{"formula": "bulk AlAs (F-43m) in which Mg substitutes for 6.25% of the Al (N_Mg = 1.4×10²¹ cm⁻³)", "case": "regularly spaced neutral dopants, constrained to the pristine r2SCAN cell, no SO coupling", "xc": "LAK on r2SCAN geometries", "remark": "not checked against measurements", "VBM shift upon doping, with host-core alignment [eV]": 0.119, "unfolded spectral weight of the valence band maximum [%]": 93, "fraction of the valence band edge state on magnesium [%]": 1.2, "doping-induced conduction band edge shift (aligned at the host cores) [eV]": 0.091, "retained spectral weight at the conduction band minimum (CBM) [%]": 98, "Mg share of the CB edge [%]": 1.0}
{"formula": "bromine-doped ZnSe (F-43m) with a dopant concentration of 6.9×10²⁰ atoms/cm³ (3.12% of the selenium replaced)", "case": "regularly spaced neutral dopants, constrained to the pristine r2SCAN cell, no SO coupling", "xc": "DFT-r2SCAN", "remark": "not checked against measurements", "VBM shift upon doping, with host-core alignment [eV]": -0.064, "unfolded spectral weight of the valence band maximum [%]": 97, "fraction of the valence band edge state on bromine [%]": 0.8, "doping-induced conduction band edge shift (aligned at the host cores) [eV]": -0.069, "retained spectral weight at the conduction band minimum (CBM) [%]": 99, "Br share of the CB edge [%]": 1.1}
{"formula": "2H-phase WSe2 (P63/mmc) with 2.08% Si-for-Se substitution (dopant concentration 6.7×10²⁰ cm⁻³)", "case": "bulk layered host at its undoped r2SCAN+rVV10 lattice constants, regularly spaced neutral dopants, without spin-orbit effects", "xc": "r2SCAN on r2SCAN+rVV10 geometries", "remark": "not checked against measurements", "VBM shift upon doping, with host-core alignment [eV]": -0.070, "unfolded spectral weight of the valence band maximum [%]": 87, "fraction of the valence band edge state on silicon [%]": 1.8, "doping-induced conduction band edge shift (aligned at the host cores) [eV]": 0.017, "retained spectral weight at the conduction band minimum (CBM) [%]": 96, "Si share of the CB edge [%]": 0.1}
{"formula": "2H-phase MoS2 (P63/mmc) with 2.08% I-for-S substitution (dopant concentration 7.7×10²⁰ cm⁻³)", "case": "bulk layered host at its undoped r2SCAN+rVV10 lattice constants, regularly spaced neutral dopants, without spin-orbit effects", "xc": "LAK on r2SCAN+rVV10 geometries", "remark": "not checked against measurements; its carriers are neither clearly free nor bound", "VBM shift upon doping, with host-core alignment [eV]": -0.013, "unfolded spectral weight of the valence band maximum [%]": 98, "fraction of the valence band edge state on iodine [%]": 0.2, "minority-spin VBM minus majority-spin VBM [eV]": 0.034, "doping-induced conduction band edge shift (aligned at the host cores) [eV]": -0.080, "retained spectral weight at the conduction band minimum (CBM) [%]": 87}
{"formula": "Zn2SnO4 (P4122) with Zr on 3.12% of the Zn sites (7.7×10²⁰ cm⁻³)", "case": "periodic array of neutral dopants, site beside 6 O, at the undoped r2SCAN lattice, site symmetry 2, no spin-orbit coupling", "xc": "LAK on r2SCAN geometries", "remark": "not checked against measurements; another form is close in energy, and other methods may prefer it", "VBM shift upon doping, with host-core alignment [eV]": -0.013, "unfolded spectral weight of the valence band maximum [%]": 86, "fraction of the valence band edge state on zirconium [%]": 0.0, "doping-induced conduction band edge shift (aligned at the host cores) [eV]": -0.038, "retained spectral weight at the conduction band minimum (CBM) [%]": 98, "Zr share of the CB edge [%]": 0.5}
{"formula": "Cl-doped γ-InSe (space group R3m), 3.12% Cl on the Se sublattice, 5.3×10²⁰ cm⁻³", "case": "bulk layered compound, periodically repeated neutral dopant, 3-fold In-coordinated site in the top half of its layer along z, undoped r2SCAN+rVV10 lattice parameters, scalar-relativistic", "xc": "TASK on r2SCAN+rVV10 geometries", "remark": "not checked against measurements", "VBM shift upon doping, with host-core alignment [eV]": -0.060, "unfolded spectral weight of the valence band maximum [%]": 97, "fraction of the valence band edge state on chlorine [%]": 0.5, "doping-induced conduction band edge shift (aligned at the host cores) [eV]": -0.102, "retained spectral weight at the conduction band minimum (CBM) [%]": 96, "Cl share of the CB edge [%]": 1.7}
{"formula": "3C-SiC (F-43m) with Mn on 3.12% of the Si sites (1.5×10²¹ cm⁻³)", "case": "periodic array of neutral dopants, at the undoped r2SCAN lattice, no spin-orbit coupling", "xc": "TASK on r2SCAN geometries", "remark": "not checked against measurements", "VBM shift upon doping, with host-core alignment [eV]": -0.155, "unfolded spectral weight of the valence band maximum [%]": 80, "fraction of the valence band edge state on manganese [%]": 3.2, "minority-spin VBM minus majority-spin VBM [eV]": 0.082}
{"formula": "bulk AlP (F-43m) in which Se substitutes for 6.25% of the P (N_Se = 1.5×10²¹ cm⁻³)", "case": "regularly spaced neutral dopants, constrained to the pristine r2SCAN cell, no SO coupling", "xc": "TASK on r2SCAN geometries", "remark": "not checked against measurements", "VBM shift upon doping, with host-core alignment [eV]": -0.119, "unfolded spectral weight of the valence band maximum [%]": 97, "fraction of the valence band edge state on selenium [%]": 2.6, "doping-induced conduction band edge shift (aligned at the host cores) [eV]": -0.128, "retained spectral weight at the conduction band minimum (CBM) [%]": 100, "Se share of the CB edge [%]": 3.2}
{"formula": "bulk BAs (F-43m) in which Se substitutes for 3.12% of the As (N_Se = 1.1×10²¹ cm⁻³)", "case": "regularly spaced neutral dopants, constrained to the pristine r2SCAN cell, no SO coupling", "xc": "LAK on r2SCAN geometries", "remark": "not checked against measurements", "VBM shift upon doping, with host-core alignment [eV]": -0.076, "unfolded spectral weight of the valence band maximum [%]": 99, "fraction of the valence band edge state on selenium [%]": 1.3, "doping-induced conduction band edge shift (aligned at the host cores) [eV]": -0.104, "retained spectral weight at the conduction band minimum (CBM) [%]": 97, "Se share of the CB edge [%]": 5.3}
{"formula": "Si3Ge (P-4m2) with Zn on 2.08% of the Si sites (7.5×10²⁰ cm⁻³)", "case": "ordered alloy, periodic array of neutral dopants, site beside 2 Si and 2 Ge, at the undoped r2SCAN lattice, site symmetry mm2, no spin-orbit coupling", "xc": "DFT-r2SCAN", "remark": "not checked against measurements; another form is close in energy, and other methods may prefer it", "VBM shift upon doping, with host-core alignment [eV]": 0.237, "unfolded spectral weight of the valence band maximum [%]": 86, "fraction of the valence band edge state on zinc [%]": 5.6, "doping-induced conduction band edge shift (aligned at the host cores) [eV]": 0.081, "retained spectral weight at the conduction band minimum (CBM) [%]": 97, "Zn share of the CB edge [%]": 1.1}
{"formula": "β-Ga2O3 (C2/m) with substitutional Ta_Ga at a concentration of 3.2×10²¹ cm⁻³ (8.33% of Ga sites)", "case": "uncharged dopants in a regular array, each next to 6 oxygen atoms, r2SCAN lattice as before doping, mirror-only site symmetry, SOC ignored", "xc": "TASK on r2SCAN geometries", "remark": "not checked against measurements; dopant states pin the Fermi level, so the carrier count is an estimate", "VBM shift upon doping, with host-core alignment [eV]": -0.128, "unfolded spectral weight of the valence band maximum [%]": 96, "fraction of the valence band edge state on tantalum [%]": 0.2, "minority-spin VBM minus majority-spin VBM [eV]": 0.002, "doping-induced conduction band edge shift (aligned at the host cores) [eV]": 0.010, "retained spectral weight at the conduction band minimum (CBM) [%]": 60}
{"formula": "zinc-doped AlAs (F-43m) with a dopant concentration of 3.4×10²⁰ atoms/cm³ (1.56% of the aluminum replaced)", "case": "regularly spaced neutral dopants, constrained to the pristine r2SCAN cell, no SO coupling", "xc": "DFT-r2SCAN", "remark": "not checked against measurements", "VBM shift upon doping, with host-core alignment [eV]": 0.080, "unfolded spectral weight of the valence band maximum [%]": 87, "fraction of the valence band edge state on zinc [%]": 2.9, "doping-induced conduction band edge shift (aligned at the host cores) [eV]": 0.031, "retained spectral weight at the conduction band minimum (CBM) [%]": 99, "Zn share of the CB edge [%]": 0.5}
{"formula": "anatase TiO2 (I41/amd) doped with Hf on 3.12% of the Ti sites (9.1×10²⁰ cm⁻³)", "case": "regularly spaced neutral dopants, constrained to the pristine r2SCAN cell, no SO coupling", "xc": "DFT-r2SCAN", "remark": "not checked against measurements", "VBM shift upon doping, with host-core alignment [eV]": -0.010, "unfolded spectral weight of the valence band maximum [%]": 99, "fraction of the valence band edge state on hafnium [%]": 0.2, "doping-induced conduction band edge shift (aligned at the host cores) [eV]": 0.022, "retained spectral weight at the conduction band minimum (CBM) [%]": 97, "Hf share of the CB edge [%]": 0.5}
{"formula": "Zr-doped MgZnO2 (Pmc2₁), 12.5% Zr_Mg, 2.6×10²¹ cm⁻³", "case": "ordered-alloy crystal, periodically repeated neutral dopant, fixed undoped r2SCAN cell, mirror-only (m) site, no spin–orbit coupling", "xc": "DFT-r2SCAN", "remark": "not checked against measurements; the host is distorted throughout the cell; another form is close in energy, and other methods may prefer it", "VBM shift upon doping, with host-core alignment [eV]": -0.198, "unfolded spectral weight of the valence band maximum [%]": 75, "fraction of the valence band edge state on zirconium [%]": 0.3}
{"formula": "P-4m2 phase of GaAlAs2 in which zinc substitutes for 12.5% of the aluminum atoms (1.4×10²¹ dopants per cm³)", "case": "ordered alloy, neutral dopants in a periodic supercell, undoped r2SCAN lattice parameters, without SOC", "xc": "TASK on r2SCAN geometries", "remark": "not checked against measurements", "VBM shift upon doping, with host-core alignment [eV]": 0.184, "unfolded spectral weight of the valence band maximum [%]": 94, "fraction of the valence band edge state on zinc [%]": 3.9, "doping-induced conduction band edge shift (aligned at the host cores) [eV]": 0.092, "retained spectral weight at the conduction band minimum (CBM) [%]": 99, "Zn share of the CB edge [%]": 0.6}
{"formula": "Hf-doped MgZnO2 (Pmc2₁), 12.5% Hf_Zn, 2.6×10²¹ cm⁻³", "case": "ordered alloy, neutral dopants in a periodic supercell, undoped r2SCAN lattice parameters, without SOC", "xc": "TASK on r2SCAN geometries", "remark": "not checked against measurements; the host is distorted throughout the cell", "VBM shift upon doping, with host-core alignment [eV]": -0.201, "unfolded spectral weight of the valence band maximum [%]": 62, "fraction of the valence band edge state on hafnium [%]": 0.4}
{"formula": "BAs (F-43m) with Zn on 3.12% of the B sites (1.1×10²¹ cm⁻³)", "case": "periodic array of neutral dopants, at the undoped r2SCAN lattice, no spin-orbit coupling", "xc": "DFT-r2SCAN", "remark": "not checked against measurements", "VBM shift upon doping, with host-core alignment [eV]": 0.241, "unfolded spectral weight of the valence band maximum [%]": 85, "fraction of the valence band edge state on zinc [%]": 5.4, "doping-induced conduction band edge shift (aligned at the host cores) [eV]": 0.071, "retained spectral weight at the conduction band minimum (CBM) [%]": 96, "Zn share of the CB edge [%]": 1.5}
{"formula": "heavily Hf-doped In2O3 (Ia-3) with 1.56% substitution on the In sublattice (4.8×10²⁰ cm⁻³)", "case": "ordered array of neutral impurities, 6 nearest-neighbor O, pure host's r2SCAN lattice, local symmetry 2, spin-orbit coupling neglected", "xc": "DFT-r2SCAN", "remark": "not checked against measurements; another form is close in energy, and other methods may prefer it", "VBM shift upon doping, with host-core alignment [eV]": -0.022, "unfolded spectral weight of the valence band maximum [%]": 96, "fraction of the valence band edge state on hafnium [%]": 0.0, "doping-induced conduction band edge shift (aligned at the host cores) [eV]": 0.014, "retained spectral weight at the conduction band minimum (CBM) [%]": 99, "Hf share of the CB edge [%]": 0.4}
{"formula": "Sn-doped MgZnO2 (Pmc2₁), 6.25% Sn_Zn, 1.3×10²¹ cm⁻³", "case": "ordered alloy, neutral dopants in a periodic supercell, undoped r2SCAN lattice parameters, without SOC", "xc": "LAK on r2SCAN geometries", "remark": "not checked against measurements", "VBM shift upon doping, with host-core alignment [eV]": -0.021, "unfolded spectral weight of the valence band maximum [%]": 86, "fraction of the valence band edge state on tin [%]": 0.0}
{"formula": "AlAs (F-43m) with Si on 3.12% of the Al sites (6.8×10²⁰ cm⁻³)", "case": "periodic array of neutral dopants, at the undoped r2SCAN lattice, no spin-orbit coupling", "xc": "HSE06 on r2SCAN geometries", "remark": "not checked against measurements", "VBM shift upon doping, with host-core alignment [eV]": -0.027, "unfolded spectral weight of the valence band maximum [%]": 99, "fraction of the valence band edge state on silicon [%]": 0.4, "doping-induced conduction band edge shift (aligned at the host cores) [eV]": -0.060, "retained spectral weight at the conduction band minimum (CBM) [%]": 98, "Si share of the CB edge [%]": 3.9}
{"formula": "2H-phase MoTe2 (P63/mmc) with 4.17% Ta-for-Mo substitution (dopant concentration 5.4×10²⁰ cm⁻³)", "case": "bulk layered host at its undoped r2SCAN+rVV10 lattice constants, regularly spaced neutral dopants, without spin-orbit effects", "xc": "HSE06 on r2SCAN+rVV10 geometries", "remark": "not checked against measurements", "VBM shift upon doping, with host-core alignment [eV]": 0.064, "unfolded spectral weight of the valence band maximum [%]": 97, "fraction of the valence band edge state on tantalum [%]": 2.4, "doping-induced conduction band edge shift (aligned at the host cores) [eV]": 0.026, "retained spectral weight at the conduction band minimum (CBM) [%]": 97, "Ta share of the CB edge [%]": 0.7}
{"formula": "P-4m2 phase of GaAlAs2 in which carbon substitutes for 12.5% of the gallium atoms (1.4×10²¹ dopants per cm³)", "case": "ordered alloy, neutral dopants in a periodic supercell, undoped r2SCAN lattice parameters, without SOC", "xc": "HSE06 on r2SCAN geometries", "remark": "not checked against measurements; its carriers are neither clearly free nor bound", "VBM shift upon doping, with host-core alignment [eV]": -0.012, "unfolded spectral weight of the valence band maximum [%]": 93, "fraction of the valence band edge state on carbon [%]": 1.1}
{"formula": "nitrogen-doped CdTe (F-43m) with a dopant concentration of 2.3×10²⁰ atoms/cm³ (1.56% of the tellurium replaced)", "case": "neutral dopants in a periodic supercell, lattice constants fixed at the undoped r2SCAN+rVV10 values, without SOC", "xc": "TASK on r2SCAN geometries", "remark": "not checked against measurements", "VBM shift upon doping, with host-core alignment [eV]": 0.004, "unfolded spectral weight of the valence band maximum [%]": 97, "fraction of the valence band edge state on nitrogen [%]": 1.5, "doping-induced conduction band edge shift (aligned at the host cores) [eV]": -0.148, "retained spectral weight at the conduction band minimum (CBM) [%]": 86, "N share of the CB edge [%]": 2.3}
{"formula": "vanadium-doped SiGe (F-43m) with a dopant concentration of 3.7×10²⁰ atoms/cm³ (1.56% of the silicon replaced)", "case": "ordered alloy, neutral dopants in a periodic supercell, undoped r2SCAN lattice parameters, without SOC", "xc": "DFT-r2SCAN", "remark": "not checked against measurements", "VBM shift upon doping, with host-core alignment [eV]": -0.026, "unfolded spectral weight of the valence band maximum [%]": 93, "fraction of the valence band edge state on vanadium [%]": 6.2, "minority-spin VBM minus majority-spin VBM [eV]": 0.067, "doping-induced conduction band edge shift (aligned at the host cores) [eV]": 0.027, "retained spectral weight at the conduction band minimum (CBM) [%]": 91}